Simulation summary

amorphous InGaZnO4 of low density (4.75 g/cm³), O atom (bonded to 3 In; 3.38 Å from the defect) at an O vacancy holding one H (charge -1; as H on metal; the missing O was bonded to 2 In and 1 Zn; nearest metals In at 1.4 Å, In at 2.4 Å, Zn at 2.6 Å, Ga at 3.1 Å and In at 3.7 Å) / HSE06 on r²SCAN geometries (remark: such values missed their lab check; a learned potential made the glass; metals trap two of the electrons, and in HSE06 such forms are almost never as stable as charge +1) / ¹⁷O C_Q 6.03 MHz
amorphous In-Ga-Zn-O (In:Ga:Zn = 2:2:1), O atom (bonded to 1 In and 2 Ga at 1.86 to 2.16 Å), defect-free quenched configuration #4 / r2SCAN (remark: such values missed their lab check; a learned potential made the glass) / ¹⁷O C_Q 4.92 MHz / η_Q 0.79
amorphous In-Ga-Zn-O (In:Ga:Zn = 1:3:2), O atom (bonded to 1 In and 2 Ga at 1.79 to 2.12 Å), defect-free quenched configuration #2 / HSE06 on r²SCAN geometries (remark: such values missed their lab check; a learned potential made the glass) / ¹⁷O C_Q 5.28 MHz
amorphous In-Ga-Zn-O (In:Ga:Zn = 2:1:1), O atom (bonded to 3 In and 1 Zn; 3.55 Å from the defect) at interstitial H (charge -1; as H on metal; nearest metals In at 1.8 Å, Ga at 2.6 Å, Zn at 2.7 Å, Zn at 2.7 Å and In at 2.7 Å) / LAK on r²SCAN geometries (remark: such values missed their lab check; a learned potential made the glass; usually not the lowest form at this charge; includes a lasting rearrangement of the glass) / ¹⁷O C_Q 1.53 MHz